Calculated properties

magnesium at the Σ11 (332)[1-10] symmetric tilt boundary of body-centered cubic Mo, Mo-site substitution, d = 0.7 Å from the GB plane, GB area per solute 0.93 nm² / r2SCAN meta-GGA (remark: this method missed its lab check) / E<sub>seg</sub> vs. substitutional solute in bulk Mo (E<sub>seg</sub> < 0: segregation favored) 0.02 eV
Zr at the Mo/α-Al<sub>2</sub>O<sub>3</sub> coincidence phase boundary, (110) plane of Mo against the Al-terminated (0001) plane of α-Al<sub>2</sub>O<sub>3</sub>, substituting at the most open Mo lattice site, areal density one solute per 0.77 nm², 11:4 cell matching, rotation angle 7.1°, Al<sub>2</sub>O<sub>3</sub> in-plane strains of 2.4% and -3.9% / r2SCAN meta-GGA (remark: not checked against measurements; an idealized interface, with no sites tried inside the Al2O3; the cell's two interfaces act on each other across the thin layer) / E<sub>seg</sub> vs. substitutional solute in bulk Mo (E<sub>seg</sub> < 0: segregation favored) -0.37 eV
Zn at the coincidence interface of Mo(001) with TiN(001), one solute atom per 0.79 nm², matched at 8:9 surface cells, rotated by 45°, TiN strained by -0.7% and -0.7% / RPBE (remark: not checked against measurements; an idealized interface, with no sites tried inside the TiN) / minimum segregation energy over all sites, relative to a substitutional site in bulk Mo (negative if bound) -1.60 eV
Sn at the Mo(110)/α-quartz SiO<sub>2</sub>(0001) coincidence interface with O-terminated SiO<sub>2</sub>, Γ = 1/1.19 atoms/nm², 17:6 interface supercell, twisted by 4.7°, SiO<sub>2</sub> lattice strained -0.9% and -4.3% / RPBE (remark: not checked against measurements; an idealized interface, with no sites tried inside the SiO2; the partner has distorted) / minimum segregation energy over all sites, relative to a substitutional site in bulk Mo (negative if bound) -0.55 eV